First-principles data

LaYAgCu (F-43m), (110) surface, 10.2 Å film; r2SCAN+SOC; work function 2.99 eV
B1 PbS, (110) surface, 10.4 Å film; DFT-PBEsol; work function 4.34 eV; vs lab value: PbS (Fm-3m): work function = 4.8 eV
CuSe₂ (P6₃/mmc), (112̄0) surface, 9.5 Å film; DFT-HSE06; work function 5.43 eV
AgInTiZn (P4mm), (110) surface, 8.4 Å film; HSEsol; work function 4.32 eV